First-principles data

## rhombohedral Al1 Bi1 O3 (R3m), uniaxial [11-20] strain of -0.75%
PW91 results
hole mass (harmonic mean over directions): 1.408 m_e
energy relative to the unstrained cell: 0.299 meV/atom
uniaxial stress, positive in tension: -1.042 GPa